Simulation summary

Calculations on the gas-phase insertion reaction of GeH2 with TiF4 giving Ti(GeH2F)F3 with ωB97X-D3(BJ) (remark: the bond is only partly broken in the product) yield a Hirshfeld charge at the Ti center of the product of 0.62 e and a Hirshfeld charge at the Ge center of the product of 0.30 e.